Simulation summary

Formula & Symmetry & System & Functional & Result \\
\hline
half-Heusler TiCoSb & - & -2% uniaxial strain along [110] & optB88-vdW & energy difference ΔE with respect to the unstrained lattice 3.901 meV atom⁻¹; uniaxial stress (+ tensile, − compressive) -3.636 GPa \\
ordered Sn₀.₁₂₅Si₀.₈₇₅ & P3m1, #156 & -2.4% uniaxial strain along [1-100], other dimensions held & WC & N(E) within ~0.2 eV of E_F 0.103 states/eV per atom \\